Simulation summary

Formula; Space group; Method; Energy width ΔE of the hyperbolic window [eV]; Average interband ε₂ between 800 and 2500 nm
monoclinic Pd₅P₂; C2/c, monoclinic; r2SCAN; 0.00; 41